Within PBEsol on HSE06 geometries, the Si(As)-Si(As) complex in zinc blende GaAs [#216] (charge -1, spin 1/2, about C2v symmetry, nucleus: Ga with 1 Si at 2.38 Å and 3 As at 2.46 to 2.48 Å, 2.38 Å from the atom with the most spin, mean of 4 alike) (remark: probably depends on the cell's size; the isotropic part lacks core polarization) is found to have an isotropic ⁶⁹Ga hyperfine coupling a of -16.7 MHz and an axial ⁶⁹Ga hyperfine coupling b (A∥ = a + 2b) of -0.54 MHz.

Zr adsorbed on free-standing single-layer h-BN was studied in dielectric-dependent range-separated hybrid r2SCAN (remark: a charge is only barely stable), where its most stable charge with Fermi level in mid gap equals 0.00 e, its highest stable charge equals 2 e and its lowest stable charge equals -1 e.

The etch step (*N)2(*NH)Si(SH) + HCl(g) → (*N)2(*NH)SiCl + H2S(g) (HCl replacing SH) on β-Si3N4(0001) with NH2 and NH coverages of 6.0 and 6.0 nm⁻² (1.50 nm² cell) was studied in transition-state theory on RPBE//r2SCAN+rVV10 (remark: r2SCAN+rVV10 missed its lab check on barriers; a higher saddle may lie on the way; a lower path may exist; the saddle may be that of another motion), where its log10 of the rate of crossing the barrier in s⁻¹ (from the gas at 1 Torr, per free site, 250 °C) equals -10.0 and its log10 of the rate of crossing the barrier in s⁻¹ (from the gas at 1 Torr, per free site, 600 °C) equals -4.5.

Within PBEsol, the band of the antisymmetric Mo-O stretch of O bonded to Mo and Ni (one mode per cell) at the reacting site after the step MoO2Cl2 → MoO2Cl* + Cl* on bare nickel (111) substrate (0.8 nm² cell) (remark: the product may have lower forms) is found to have a mean length of the stretching bonds of 1.758 Å.

Ga diffusion by exchange with a vacancy in orthorhombic MoN [#62] (on Mo's site, paired with a vacancy of Mo, axes b < c < a, rich limits set by the pure elements or spontaneous vacancies, ignoring other compounds) was studied in r2SCAN (remark: this method missed its lab check; the perfect host can distort, which makes this less sure; a structure wasn't relaxed in its final electronic state; diffusion in real samples may be far faster), where its activation energy of diffusion with equilibrium vacancies (Mo-rich) equals 3.43 eV and its activation energy of diffusion with equilibrium vacancies (N-rich) equals 2.40 eV.

Within r2SCAN ΔSCF, the C(O)-Zn(Al) complex in sapphire (Al2O3) (charge +1, atom: C with 2 O at 1.56 to 1.57 Å, 1 Zn at 2.01 Å and 2 Al at 2.02 to 2.16 Å, part of the defect) (remark: such values missed their lab check; less sure, as charge may have moved towards the hole) is found to have a core-level C 1s binding-energy shift (relative to C on Al's site at charge +1) of -5.62 eV and a final-state (screening) part of the C 1s shift (relative to C on Al's site at charge +1) of -0.52 eV.

Pd migration by the interstitial mechanism in cubic Y2O3 [Ia-3] (path: the lowest for long-range travel, charge +2) was studied in r2SCAN (remark: a change of spin could lower the barrier; the supercell may bias an open shell's anisotropy; not checked against measurements), where its migration barrier at a hydrostatic volume change of -1.5% equals 1.946 eV, its migration barrier at a hydrostatic volume change of +1.5% equals 1.840 eV, its migration barrier at -2% biaxial strain in the (001) plane in the most favourable orientation equals 1.836 eV, its migration barrier at +2% biaxial strain in the (001) plane in the most favourable orientation equals 1.698 eV, its migration barrier at -1% strain under uniaxial stress along [110] in the most favourable orientation equals 1.841 eV and its migration barrier at +1% strain under uniaxial stress along [110] in the most favourable orientation equals 1.822 eV.

An O atom (neighbours Ga at 1.87 Å (which has 4 O), In at 2.06 Å (7 O), In at 2.18 Å (6 O); 3.84 Å from the defect) at an O vacancy (charge 0; the missing O was bonded to 1 In and 2 Ga; nearest metals Ga at 1.5 Å, In at 1.5 Å, Ga at 2.5 Å, Ga at 3.3 Å and In at 3.4 Å) in amorphous indium gallium oxide with an atomic In:Ga ratio of 1:2 was studied in r2SCAN (remark: not checked against measurements; a learned potential made the glass; with the core hole its sign may differ), where its initial-state O 1s binding-energy shift (relative to its element's mean in the defect-free film) equals 0.32 eV and its initial-state O 1s binding-energy shift (relative to the same atom without the defect) equals -0.32 eV.

Within HSE06 (partly with r2SCAN force constants) + T-matrix and Boltzmann transport, the Ca(C) defect in cubic diamond (C) (neutral, 1e20 defects/cm³) (remark: the same calculation in r2SCAN missed its lab check; rough, as its electronic state depends on the k-points) is found to have a lattice thermal conductivity at 300 K (free paths limited by boundaries to 20 nm) of 59.6 W/(m K), a lattice thermal conductivity at 300 K (free paths limited by boundaries to 100 nm) of 146 W/(m K) and a lattice thermal conductivity at 300 K (free paths limited by boundaries to 1000 nm) of 257 W/(m K).

Within harmonic transition-state theory on RPBE//rev-vdW-DF2, the reaction N2O* → NO* + N* on Rh(111) precovered with 3.0 CH2CHCH2 per nm² (1.01 nm² cell) (remark: the reactant is unbound in this method, so this means little) is found to have a log10 of the forward rate constant in s⁻¹ (200 °C) of 8.8, a log10 of the forward rate constant in s⁻¹ (300 °C) of 9.4 and a log10 of the forward rate constant in s⁻¹ (400 °C) of 9.9.

a silicon dangling bond with two O back-bonds and one Si back-bond near the SiO2/Si(111) interface (1.4 Å into the amorphous SiO2 from interface 1, total charge 0, reaction: Si• + HCl → Si-Cl + H) was studied in r2SCAN (remark: one path at one site in one model; the released atom ends up bonded, not free; the start was held apart, and is no minimum; the path dips below its start; not checked against measurements), where its energy of the initial state relative to the neutral dangling bond alone and HCl in the gas equals 0.32 eV.

Within LDA on r2SCAN+rVV10 geometries, a free-standing (001) film of 2 cation layers cut from monoclinic (P21/c) HfO2 (with 2 × (O replaced by 2 F) on each face per 26 Å² cell) (remark: not checked against measurements; the bare film is only metastable) is found to have an energy change from the bare film (per O replaced by 2 F, taking up HF and giving off H2O, negative if favorable) of -2.627 eV.

A C atom (in C5H7NiO2; bonded to 3 H and C; one of 2 alike) of the adsorbed product of the step Si-H* + Ni(acac)2 → Si-Ni(acac)* + Hacac on Si(100)-(2×1) with two H atoms per dimer, one at each end (coverage 0.85 per nm²) was studied in r2SCAN ΔSCF on r2SCAN+rVV10 geometries (remark: its lab check passed, but had no case like this; the product may have lower forms), where its core-level C 1s binding energy (from the vacuum level of the adsorbate-free surface, calibrated to one measured line) equals 289.72 eV.

Within HSE06, Ta on Hf's site in HfZrO4 [Pc] (polar orthorhombic phase, Hf and Zr in alternate (001) planes, charge -1, spin 1, about C1 symmetry, nucleus: O with 1 Hf at 2.02 Å, 1 Zr at 2.08 Å and 1 Ta at 2.17 Å, 2.17 Å from the atom with the most spin) is found to have a principal ¹⁷O hyperfine value (smallest in size) of 0.66 MHz, a principal ¹⁷O hyperfine value (middle in size) of -1.54 MHz, a principal ¹⁷O hyperfine value (largest in size) of 3.81 MHz and a core-polarization part of the isotropic ¹⁷O hyperfine coupling of 0.51 MHz.

Within PBEsol on rescaled r2SCAN geometries, a free-standing 3.01 nm thick (111) film of TiAl [P4/mmm] (indices of the four-atom cell, 13 atomic layers) (remark: functionals differ widely on its moments) is found to have a largest atomic magnetic moment of 0.51 μB, a lowest atomic magnetic moment (negative if opposed to the largest) of -0.02 μB and a net sum of the atomic magnetic moments (per 26-atom cell) of 1.12 μB.

Within PBEsol on HSE06 geometries, an N vacancy (charge +3; 5.3 Å into the amorphous Si3N4 from the interface at the N face (000-1) of GaN; nearest its centre are Si at 1.9 Å, N at 2.3 Å and N at 2.3 Å) in a stack of Si3N4 on polar GaN surfaces (remark: atoms' shifts narrowly missed their lab check; one small model of the interface; includes a wider rearrangement of the stack) is found to have an initial-state N 1s binding-energy shift caused by the defect (one atom 3.1 Å from the defect's centre) of 0.99 eV, an initial-state Si 2p binding-energy shift caused by the defect (one atom 3.1 Å from the defect's centre) of 0.63 eV, an initial-state N 1s binding-energy shift caused by the defect (one atom 3.2 Å from the defect's centre) of 0.25 eV, an initial-state Si 2p binding-energy shift caused by the defect (one atom 3.4 Å from the defect's centre) of 0.51 eV and an initial-state N 1s binding-energy shift caused by the defect (one atom 3.4 Å from the defect's centre) of 2.34 eV.

Within PBEsol on HSE06 geometries, the Cl(O)-H(i) complex in monoclinic ZrO2 (charge -1, spin 1/2, on the O site with 3 Zr at a mean 2.09 Å, about C1 symmetry) is found to have a net spin on all the Cl atoms of 0.02 electrons, a net spin on all the H atoms of 0.01 electrons, a net spin on all the O atoms of 0.28 electrons and a net spin on all the Zr atoms of 0.69 electrons.

A Zn atom (neighbours O at 1.79, 1.82 and 2.11 Å; nearest metal Zn at 3.02 Å; 2.32 Å from the defect) at an O vacancy (charge +2; the missing O was bonded to 5 Zn; nearest metals Zn at 2.3 Å, Zn at 2.3 Å, Zn at 2.4 Å, Zn at 2.6 Å and Zn at 2.7 Å) in amorphous Ga-Zn oxide (Ga:Zn = 1:5) was studied in HSE06 ΔSCF on r2SCAN geometries (remark: not checked against measurements; a learned potential made the glass; includes a lasting rearrangement of the glass; without the cell's charged background, about 0.2 eV higher per unit of positive charge), where its core-level Zn 2p binding-energy shift (relative to its element's mean in the defect-free film) equals 1.01 eV.

Within r2SCAN+rVV10//rev-vdW-DF2, the reaction Zr(CH3C(CH2)CH3)CpCl2* → ZrCpCl2* + CH3C(CH2)CH3* on Al-terminated D023-ZrAl3(110) (remark: this method puts whole depositions too far uphill; a bond is so stretched that an adsorbate may be little more than its pieces) is found to have a reaction energy (each species adsorbed separately) of -0.82 eV.

Ru36Mo24N40 in the amorphous state (melt-quenched) was studied in r2SCAN on PBEsol geometries (remark: some light atoms bonded to each other; not fully relaxed; a learned potential made the glass), where its rough share of the projected density of states at the Fermi level (on Ru) equals 61 %, its rough share of the projected density of states at the Fermi level (on Mo) equals 32 % and its rough share of the projected density of states at the Fermi level (on N) equals 7 %.

A C atom (in C2H5; bonded to 2 H and C, and to Ti of the surface) of the adsorbed product of the step AlEt3 → AlEt2* + Et* on bare (100) face of TiN (coverage 0.86 per nm²) was studied in PBEsol ΔSCF on r2SCAN+rVV10 geometries (remark: its lab check passed, but had no case like this; the product may have lower forms), where its core-level C 1s binding energy (from the Fermi level, calibrated to one measured line) equals 283.33 eV.

F on O's site next to Sr on La's site in hexagonal La2O3 [P-3m1] (in its lowest form at each charge) was studied in r2SCAN (remark: the pair may not be bound; not checked against measurements), where its relaxation volume (charge -2, Fermi level at the valence band top) equals 5.4 Å³, its relaxation volume (charge -2, Fermi level at the conduction band bottom) equals 4.8 Å³, its slope of the formation energy with tensile biaxial strain in the (001) plane (charge -2, Fermi level at the valence band top) equals -175 meV/%, its slope of the formation energy with tensile strain under uniaxial stress along [100] (charge -2, Fermi level at the valence band top, minimum over orientations) equals -34 meV/% and its slope of the formation energy with tensile strain under uniaxial stress along [100] (charge -2, Fermi level at the valence band top, maximum over orientations) equals -33 meV/%.

Within HSE06, the Be(In) defect in cubic ordered In0.25Al0.75P [#215] (an ordered alloy) (remark: not checked against measurements) is found to have a highest stable charge of 0.00 e and a lowest stable charge of -1 e.

Within PBE0-D3(BJ)/SMD//B3LYP-D4, H3PO4-mediated Ge–O cleavage of Ge(OH)3-OSiH3 in water (cluster model for the oxide of SiGe) (1 further explicit water, etchant at 1 mol/L, associative path) (remark: this method missed its lab check) is found to have a Gibbs energy of the product complex relative to the separated reactants (25 °C) of 9.3 kJ/mol.

Within HSE06, the Ti(Al)-Zr(Al) complex in 2H-AlN (charge 0, spin 1, about Cs symmetry, nucleus: N with 2 Al at 1.83 Å, 1 Zr at 2.03 Å and 1 Ti at 2.10 Å, 2.1 Å from the atom with the most spin) (remark: the ground state is unsure) is found to have a principal ¹⁴N hyperfine value (smallest in size) of -1.85 MHz, a principal ¹⁴N hyperfine value (middle in size) of -2.21 MHz, a principal ¹⁴N hyperfine value (largest in size) of -5.83 MHz and a core-polarization part of the isotropic ¹⁴N hyperfine coupling of -0.24 MHz.

Within HSE06 on r2SCAN geometries, an In atom (neighbours O at 2.05, 2.11, 2.15, 2.17, 2.31 and 2.59 Å; nearest metal Zn at 3.06 Å; 5.27 Å from the defect) at an O vacancy holding one H (charge 0; as H on metal; the missing O was bonded to 1 In, 1 Ga and 1 Zn; nearest metals Ga at 1.9 Å, Zn at 1.9 Å, In at 2.5 Å, Ga at 2.6 Å and In at 2.9 Å) in InGaZnO4 (amorphous) (remark: a learned potential made the glass; it may ionize in a larger cell; this form is never the stable one in HSE06) is found to have a net s spin on the atom (in its PAW sphere) of 0.004 electrons, a net p spin on the atom (in its PAW sphere) of 0.002 electrons and a net d spin on the atom (in its PAW sphere) of 0.001 electrons.

a HfSSe (Se-Hf-S from the bottom) on ZrS2 bilayer with the ZrS2 layer on AbC and the HfSSe layer on BcA sites (sites lettered from the bottom, anions in capitals, strained to a common lattice) was studied in HSE06 on r2SCAN+rVV10 geometries (remark: not checked against measurements), where its calculated band gap equals 1.3 eV.

Within r2SCAN, a metal with a share of the trapped electrons at an O vacancy (charge 0) in amorphous In-Ga oxide (In:Ga = 2:1) (remark: such values missed their lab check, which had only other elements; a learned potential made the glass; some sites may ionize in a larger cell; some sites aren't minima in HSE06; some sites include a lasting rearrangement of the glass) is found to have a size of the quadrupole coupling C_Q of ¹¹⁵In (mean over 40 sites where that is In) of 211 MHz, a size of the quadrupole coupling C_Q of ¹¹⁵In (lowest of 40 sites where that is In) of 25 MHz, a size of the quadrupole coupling C_Q of ¹¹⁵In (highest of 40 sites where that is In) of 400 MHz, a scatter (1σ) of the size of the quadrupole coupling C_Q of ¹¹⁵In (over 40 sites where that is In) of 91 MHz, a size of the quadrupole coupling C_Q of ¹¹⁵In (mean over the 5 sites where it's bonded to 3 O) of 280 MHz and a size of the quadrupole coupling C_Q of ¹¹⁵In (mean over the 16 sites where it's bonded to 4 O) of 226 MHz.

The reaction O-Ga(NMe2)2* + NH3 → O-Ga(NH2)(NMe2)* + HNMe2 (co-reactant's ligand exchange; following O-H* + Ga(NMe2)3 → O-Ga(NMe2)2* + HNMe2; the grafted Ga is bonded to one O and one OH of the surface) on (101) face of α-cristobalite (SiO2) bearing 4.9 single silanols (≡Si–OH) per square nanometre (1.63 nm² cell) was studied in rev-vdW-DF2//r2SCAN+rVV10 (remark: r2SCAN+rVV10 missed its lab check on barriers; a barrierless path may exist; a higher saddle may lie on the way; the saddle covers only a later part of the step; the saddle covers only part of the step), where its reverse barrier (from the adsorbed products) equals 0.14 eV.

O-site F in amorphous Ga-Zn mixed oxide ([Ga]:[Zn] = 5:1) (at an O site originally bonded to Ga at 1.85 Å, Ga at 1.85 Å, Ga at 1.89 Å, Fermi level at the conduction band minimum, against ½F2 and ½O2) was studied in HSE06 (remark: a learned potential made the glass; not checked against measurements; one site in one model; it settled at another place or with other bonds), where its formation energy (charge +1) equals 0.55 eV.

the reactant complex of the gas-phase protolysis Zr(N(CH3)2)4 + N2H4 → Zr(N(CH3)2)3(NH2NH) + HN(CH3)2 (singlet) was studied in r2SCAN-D4//ωB97X-D3(BJ) (remark: not checked against measurements), where its enthalpy at 298 K relative to the separated reactants equals -50.9 kJ/mol.

a shorted capacitor of polar (Pca21) Hf0.5Zr0.5O2 (001) on Ti-ended TiN(111) and under Nb-ended NbN(111) (8 cation planes thick, ordered alloy, rock-salt TiN and rock-salt NbN strained to fit the film, abrupt single-domain model, polarization counted from cubic fluorite, polarized toward the top interface) was studied in RPBE on r2SCAN+rVV10 geometries (remark: the same calculation in HSE06 missed its lab check; an electrode reconstructed; a band edge may be pinned at the Fermi level; electrons in the film probably pin an interface's barrier), where its electron barrier (interface that the polarization points away from) equals 0.75 eV, its electron barrier (interface that the polarization points toward) equals 0.29 eV, its hole barrier (interface that the polarization points away from) equals 3.39 eV and its hole barrier (interface that the polarization points toward) equals 3.85 eV.